{"compound": "monoclinic NiMn(HF2)2F2", "space_group": "P21/c, No. 14", "method": "r2SCAN+U", "shear modulus G [GPa]": 22.1, "Young's modulus E [GPa]": 50}
{"compound": "antifluorite Rb2O", "space_group": "Fm-3m", "method": "diffusion Monte Carlo on cohesion (with LDA's fixed nodes, against r2SCAN)", "cohesive energy correction ΔE_coh from diffusion quantum Monte Carlo [eV/atom]": 0.02}
{"compound": "tetragonal Tl4BaSBr4", "space_group": "I4/m, No. 87", "method": "r²SCAN", "r2SCAN electronic dielectric constant": 4.51}
{"compound": "monoclinic Eu2ScNbO6", "space_group": "C2/m, No. 12", "method": "r²SCAN", "computed Eg (direct) [eV]": 0.08}
{"compound": "CsBaLa3Sb2TeSeS", "space_group": "R3m", "method": "HSE06", "volume per atom [Å3/atom]": 36.8}
{"compound": "monoclinic Tl2SnTe2", "space_group": "Cm, No. 8", "method": "LDA", "computed E_gap [eV]": 0.18}
{"compound": "cubic LaMgZn2", "space_group": "Fm-3m, No. 225", "method": "r²SCAN", "crystal density [g/cm3]": 5.54, "formation energy ΔEcp relative to the most competing phases [meV atom⁻¹]": -31, "E_coh per atom [eV/atom]": 2.49, "density of states at the Fermi level [per eV per atom]": 0.39}
{"compound": "monoclinic Tl2SbBr5", "space_group": "P21, No. 4", "method": "PBE", "volume per atom [Å3/atom]": 41.6}
{"compound": "monoclinic AgCrOF5", "space_group": "Cm, No. 8", "method": "r²SCAN", "E_f [eV/atom]": -1.96}
{"compound": "orthorhombic CaNiF5", "space_group": "Immm, No. 71", "method": "r2SCAN+U", "maximum on-site magnetic moment [μ_B]": 0.87, "magnetization [T]": 0.00, "energy of the lowest non-ferromagnetic order relative to the ferromagnetic state [meV per magnetic atom]": -61}
{"compound": "tetragonal PdCuBe2", "space_group": "P4/mmm, No. 123", "system": "NM calculation", "method": "r²SCAN", "crystal density [g/cm3]": 7.50, "E_coh per atom [eV/atom]": 4.21, "density of states at the Fermi level [per eV per atom]": 0.26}
{"compound": "rhombohedral BiBO3", "space_group": "R3m, No. 160", "method": "r2SCAN+D4", "total magnetic moment per atom [μB per atom]": 0.00}